Computed values

Within r2SCAN+rVV10, a shorted capacitor of wurtzite Al0.67Sc0.33N (0001) between Ru(0001) electrodes (8 cation planes thick, ordered alloy with zigzag chains of the rarer cation, hcp Ru strained to fit the film, abrupt single-domain model, with 1/3 N removed for each outermost cation at its top interface, polarized away from the top interface, at the interface that the polarization points toward) (remark: not checked against measurements) is found to have an areal density of contacts from the film's Al to the electrode's Ru of 15.7 per nm², a shortest length of contacts from the film's Al to the electrode's Ru of 2.60 Å, a mean length of contacts from the film's Al to the electrode's Ru of 2.86 Å, an areal density of contacts from the film's Sc to the electrode's Ru of 14.5 per nm², a shortest length of contacts from the film's Sc to the electrode's Ru of 2.76 Å and a mean length of contacts from the film's Sc to the electrode's Ru of 3.23 Å.